DFT (PBEsol) predicts that Al2AsPSe6Te2 (space group #1) (remark: doubtful) has an ε(0) of 24.4. DFT (PBEsol) predicts that NaLiRaSnSe4 (space group #82) (+3.6% [001] uniaxial strain, lateral dimensions fixed) has an ε(0) of 11.0. DFT (PBEsol) predicts that ordered Mg0.5Cd0.5PtO3 (space group #146) (remark: doubtful) has an ε(0) of 15.0. DFT (PBEsol) gives ordered Cs0.5K0.5F (space group #166) an ε(0) of 8.2. DFT (r2SCAN) predicts that Mg2Ge2P3Bi (space group #5) (remark: doubtful) has an ε(0) of 13.5. DFT (PBEsol) predicts that Be4Si3CN8 (space group #5) (uniaxially strained by -3.6% along [001]) has an ε(0) of 8.7. DFT (PBEsol) predicts that GaSb2O4Br (space group #123) has an ε(0) of 33.2. DFT (PBEsol) predicts that Au2HPS4 (space group P1) (+3% biaxial strain in the (001) plane) has an ε(0) of 7.0. DFT (r2SCAN) gives In2Si2S3O3 (space group P1) an ε(0) of 11.3. DFT (PBEsol) predicts that lithium thiogallate (space group #122) (lattice fixed to that of LiInS2) has an ε(0) of 8.9. r2SCAN+D3(BJ) predicts that calcium zinc oxysulfide (space group #186) (uniaxially strained by -0.75% along [11-20]) has an ε(0) of 9.9. DFT (PBEsol) gives vacancy-ordered double perovskite cesium titanium bromide (lattice fixed to that of Cs2ZrBr6) an ε(0) of 8.2. DFT (r2SCAN) predicts that CsNaZnS2 (space group #119) has an ε(0) of 14.4. DFT (r2SCAN) gives BaHfP2O8 (space group #12) (uniaxially strained by +0.75% along [001]) an ε(0) of 12.7. DFT (r2SCAN) predicts that YInGa2N4 (space group #82) (-1.2% biaxial strain parallel to (001)) has an ε(0) of 11.7. DFT (PBEsol) predicts that ZnInAlSe3S (space group #1) has an ε(0) of 10.1.